Compound	Space group	Case	Method	Remark	Result
interstitial oxygen in amorphous indium gallium zinc oxide (In:Ga:Zn = 1:2:1)	-	at a site where it rests at charge 0 as a peroxide ion, with O bonded to Ga at 1.89 Å, Zn at 2.09 Å, and O bonded to Zn at 2.03 Å, In at 2.16 Å	HSE06 (relaxed in HSE06)	a learned potential made the glass; not checked against measurements, and a related check on crystals missed; one site in one model	trap level E_t − E_v (0/2−) 1.79 eV
gas-phase dissociative electron attachment e⁻ + Hf(vinyl)Cl3 → Hf(vinyl)Cl2 + Cl⁻	-	-	CCSD(T)//ωB97X-D3(BJ)	not checked against measurements	reaction threshold energy from thermochemistry at 0 K 1.71 eV
Ga2Ni3Y	P6/mmm	r2SCAN structure	HSE06 + Boltzmann transport with a constant relaxation time	the same calculation in r2SCAN missed its lab check on Hall coefficients for a constant mean free path; the mean Hall coefficient's sign depends on the scattering that is assumed; so anisotropic that a polycrystal's value can lie far from the mean	ordinary R_H (B ∥ a, B → 0, 295 K) -0.870 ×10⁻¹⁰ m³/C; low-field ordinary R_H (295 K, H ∥ c) -1.47 ×10⁻¹⁰ m³/C; orientationally averaged weak-field ordinary Hall coefficient at 295 K -1.07 ×10⁻¹⁰ m³/C
gaseous Y(NH2)3	-	name: triamidoyttrium	PBE0-D3(BJ)//ωB97X-D3(BJ)	not checked against measurements	IE_v 8.08 eV; adiabatic ionisation potential (AIP) 7.80 eV; adiabatic electron affinity 0.27 eV; first VDE of the corresponding monoanion 0.55 eV